[HSE06 + transition-state theory with a kT/h prefactor] oxygen vacancy (V_O) close to the interface between amorphous SiO2 and amorphous InGaZnO4 (model 2), 1.3 Å into the amorphous InGaZnO4 from interface 2, total charge +1, reaction: H in the O vacancy → the vacancy + H on a nearby anion (remark: one path at one site in one model; the products have a lower arrangement; not checked against measurements): log10 of the zero-point-corrected reverse rate per second (at 125 °C) = 7.0, log10 of the zero-point-corrected reverse rate per second (at 400 °C) = 9.6